First-principles data

orthorhombic dicobalt silicide by r2SCAN → net moment 0.5 μB per atom
Mg₃GaN (Pm3̄m, #221) by r2SCAN → net moment 0.0 μB per atom
ordered MoTe₀.₅Se₁.₅ (P3m1, #156) by HSE06+D3 → net moment 0.0 μB per atom
rock salt ytterbium(II) oxide by r2SCAN+rVV10 → net moment 0.0 μB per atom
SrZn4Te5 (P3m1) by r2SCAN+rVV10 → net moment 0.0 μB per atom
Ca4N2S (I41/amd) by r2SCAN+rVV10 → net moment 0.0 μB per atom
Mn2HfSe6 (P-3m1) by r2SCAN+rVV10 (remark: the magnetic order is undecided) → net moment 0.7 μB per atom
LaGaTe₂ (P2₁/m, #11) by r2SCANh → net moment 0.0 μB per atom